Calculated properties

We ran PBEsol on HSE06 geometries on B on Ga's site next to Li on Ga's site in wurtzite GaN (P63mc) (charge -1, spin 1/2, about C1 symmetry, nucleus: Ga with 4 N at 1.93 to 2.00 Å, 4.38 Å from the atom with the most spin) (remark: the isotropic part lacks core polarization) and found that its isotropic ⁶⁹Ga hyperfine coupling a is 25.2 MHz and its axial ⁶⁹Ga hyperfine coupling b (A∥ = a + 2b) is 8.06 MHz.